{"formula": "Sr2La2N3H", "sg": "No. 166", "case": "temperature: 300", "xc": "self-consistent phonons (a learned potential corrected by r2SCAN, on DFT's structure as the potential relaxed it when warm)", "temperature from which it is stable by SCPH in a potential corrected to r2SCAN [K]": 410}
{"formula": "KAlF4", "sg": "No. 189", "case": "temperature: 300", "xc": "self-consistent phonons (a learned potential corrected by r2SCAN, on DFT's structure as the potential relaxed it when warm)", "temperature from which it is stable by SCPH in a potential corrected to r2SCAN [K]": 640}